Simulation summary

In the lab, Sb2S3 (Pnma) shows a smallest direct gap of 1.72 eV (single crystal, optical absorption).
Task: estimate the optB88-vdW result for Sb₂S₃ (space group P1̄, No. 2).
Answer: calculated direct band gap 1.844 eV

Q: What does r2SCAN+D3(BJ) give for ordered ZnBr₁.₇₅Cl₀.₂₅ (space group Fmm2, No. 42)?
A: The average volume per atom is 28 Å³/atom.

Task: estimate the PET-OMat-S (machine-learned potential) result for ZrScFePd (space group I4/mmm).
Answer: heat of formation -0.5 eV per atom

Task: estimate the DFT-r2SCAN result for Ba3BPO3 (space group P63/mmc) (remark: doubtful: two programs disagree under PBEsol).
Answer: lattice contribution to the c-axis thermal conductivity at 300 K 1.565 W/m·K and orientation-averaged phonon thermal conductivity at 300 K for isotopically pure material 1.750 W/m·K

Task: estimate the TM result for Al₂InP₃ (space group P6₃22, No. 182) (ε_biax = -3.6% in the (101̄0) plane, all other strains zero).
Answer: average DOS within approximately ±0.4 eV of the Fermi level 0.250 states/eV per atom, E(ε) − E(0) 37.46 meV per atom and avg. in-plane stress (+ = tension) -10.47 GPa

Q: What does GW (G₀W₀@PBE) give for Cs₂ZnGeTe₄ (space group I4̄2m, No. 121)?
A: The calculated direct band gap is 2.258 eV.

Task: estimate the DFT-PBEsol result for SrLaInSn (space group F4̄3m, No. 216) (remark: without LO-TO splitting).
Answer: highest optical phonon frequency at Γ 125 cm-1

Q: What does DFT-r2SCAN give for CuBiTiS₄ (space group Imma, No. 74) (at the lattice parameters of CuBiHfS₄)?
A: The lowest optical phonon frequency at Γ (imaginary shown as negative) is -80.09 cm-1.

Q: What does DFT-PBEsol give for SrCu₂O₂ (space group I4₁/amd, No. 141) (uniaxially strained by -2% along [001])?
A: The low-frequency dielectric constant is 17.

Q: What does PET-OMAD-S (machine-learned potential) give for Ga3PAsSb (space group Imm2)?
A: The lowest optical phonon frequency at Γ (imaginary shown as negative) is 61.37 cm-1.

Task: estimate the DFT-r2SCAN result for Sr₃La₃P₃TeSe₂ (space group Cm, No. 8).
Answer: crystal density 4.791 g/cc, mean nearest-neighbor separation 3.029 Å, unit cell dimension a 7.629 Å, unit cell dimension b 13.21 Å, cell length c 7.709 Å and lattice angle β of the conventional cell 109.3 °

Q: What does HSE06+D3(BJ) give for 2H-NbS2 (space group P63/mmc)?
A: The lowest optical phonon frequency at Γ (imaginary shown as negative) is 44.90 cm-1.